With PBE, we obtain for a neutral Al vacancy in GaAlNAs (#156) (supercell of 36 atoms) (remark: doubtful: the result may have an error that comes from the set-up or the analysis) an avg. 1NN radial relaxation around the defect (+ outward, − inward) of 0.533 Å. Calculations on a neutral Mg vacancy in orthorhombic magnesium metasilicate perovskite (supercell of 40 atoms) with LDA yield a cell spin magnetic moment of 1.999 μB and a maximum local spin moment of 0.215 μB. With PW91, we obtain for the (11-20) BeZn2S2Se surface (#156) (film 3.7 angstroms in thickness) (remark: doubtful: it includes the strain energy of another functional's geometry) a surface energy of 0.2 J/m². Calculations on a (110)-oriented surface of marshite (copper monoiodide) (film 6.3 angstroms in thickness) with PBE (remark: doubtful: it includes the strain energy of another functional's geometry) yield a surface energy of 0.0 J/m². Calculations on Co replacing Ni in NiCuAl3 intermetallic (#156) (25% Co doping) with PBE yield a DOS near EF (about ±0.4 eV) of 0.241 states/eV per atom. With rev-vdW-DF2, we obtain for WMoTe4 (Cm) an a-axis lattice constant of 14.28 Å, a lattice constant b of 3.541 Å, a c lattice constant of 6.135 Å, a crystal density of 8.548 g/cm^3, a ⟨dNN⟩ of 2.733 Å and a β (conventional cell) of 98.25 degrees. Calculations on a neutral Al-on-N antisite in Zr2AlN (P63/mmc) (32-atom cell) with PBEsol yield a DOS near EF (about ±0.4 eV) of 0.402 states/eV per atom. With PBE+D3(BJ), we obtain for B1 indium mononitride a DOS near EF (about ±0.4 eV) of 0.022 states/eV per atom.